DFT results

At the HSE06 level, three-coordinate oxygen vacancy neighboring silicon in the polar HfO2 polymorph at a relative chemical potential Δμ(O) of −1.5 eV shows a relaxation energy of the first electron of 1.53 eV, an optical depth of the first electron of 3.28 eV, a correlation energy U of -0.603 eV and a binding energy of 1.28 eV.
According to HSE06, fourfold vacancy in ZrO2 at Δμ(O) = −1.85 eV has a relaxation energy of the first electron of 1.18 eV, an optical depth of the first electron of 3.24 eV, a correlation energy U of 0.373 eV and a binding energy of 0.000 eV.